DFT results

1. hexagonal YAsO4 (P6222): DFT (r2SCAN) (remark: doubtful) directionally averaged hole effective mass (harmonic mean) 3.674 m_e